- reaction Ru(dmpd)2* + H* → Ru(dmpd)* + Hdmpd* on Ru(10-15), Hdmpd: 2,4-dimethyl-1,3-pentadiene, dmpd: 2,4-dimethylpentadienyl: harmonic transition-state theory on RPBE//rev-vdW-DF2 (remark: only an estimate, as no saddle converged) log10 of the forward rate constant in site⁻¹ s⁻¹ at 200 °C and unit coverages -2.6, log10 of the forward rate constant in site⁻¹ s⁻¹ at 300 °C and unit coverages 0.3, log10 of the forward rate constant in site⁻¹ s⁻¹ at 400 °C and unit coverages 2.3, log10 of the site-normalized backward rate constant in s⁻¹ at unit coverages, 300 °C -19.3
- reaction Al(CH3)BrCl* → AlBrCl* + CH3* on Al-terminated γ-TiAl(110): harmonic transition-state theory on optB88-vdW//rev-vdW-DF2 (remark: the same calculation in rev-vdW-DF2 missed its lab check on barriers) base-10 logarithm of the forward reaction rate constant in s⁻¹ at 200 °C 8.4, base-10 logarithm of the forward reaction rate constant in s⁻¹ at 300 °C 9.0, base-10 logarithm of the forward reaction rate constant in s⁻¹ at 400 °C 9.5, log10 of the site-normalized backward rate constant in s⁻¹ at unit coverages, 300 °C 10.9, log10 of the fraction of gas-phase collisions with the surface that lead to reaction at 300 °C 0.0
- the reaction Al(CH3)3* + MoOF4* → Al(CH3)3F* + MoOF3* on Mo(110): harmonic transition-state theory on r²SCAN+rVV10//rev-vdW-DF2 (remark: the same calculation in rev-vdW-DF2 missed its lab check on barriers; the barrier may be too low, as DFT didn't follow the whole path) log10 of the forward rate constant in site⁻¹ s⁻¹ at 200 °C and unit coverages 9.6, log10 of the forward rate constant in site⁻¹ s⁻¹ at 300 °C and unit coverages 10.2, log10 of the forward rate constant in site⁻¹ s⁻¹ at 400 °C and unit coverages 10.7, log10 of the site-normalized backward rate constant in s⁻¹ at unit coverages, 300 °C 6.5
- reaction of Cu(acac)2* with H* to form Cu(acac)* and Hacac* on the Cu(111) surface, Hacac: acetylacetone (enol), acac: acetylacetonate: harmonic transition-state theory on rev-vdW-DF2 (remark: this method missed its lab check on barriers; the saddle is only one stage's, and another may be higher; DFT didn't follow the whole path) log10 of the forward rate constant in site⁻¹ s⁻¹ at 200 °C and unit coverages 5.8, log10 of the forward rate constant in site⁻¹ s⁻¹ at 300 °C and unit coverages 7.0, log10 of the forward rate constant in site⁻¹ s⁻¹ at 400 °C and unit coverages 7.9, log10 of the site-normalized backward rate constant in s⁻¹ at unit coverages, 300 °C 5.8